## clean Ta(110) surface, surface Ta atom (bonded to 10 Ta, and to N of the adsorbate; 0.3 Å above the adsorbate-free surface's top heavy atom; one of 4 alike) beside the adsorbed product of the step Hf(NMe2)4 → Hf(NMe2)3* + NMe2*, 0.81 nm⁻² coverage
r²SCAN+rVV10 results
remark: the product may have lower forms
shortest Ta–Ta bond length: 2.84 Å
max. Ta-Ta bond distance: 3.45 Å
distance from surface Ta to the bonded N atom of the adsorbate: 2.30 Å